Computed values

Compound & Functional & Magnetic moment per atom [Bohr magnetons per atom] \\
\hline
rock-salt CdO & r2SCAN+rVV10 & 0.0 \\